DFT results

Zn7BeTeSe7 (R3m) was studied in hybrid DFT (HSE06), where its computed Eg (with SOC) equals 2.11 eV.
Mg16Cd7Sb2Te23 (P1) was studied in HSEsol, where its computed Eg (with SOC) equals 1.81 eV, its calculated density equals 4.50 g/cm^3 and its ΔE vs. competing phases equals 41 meV atom⁻¹.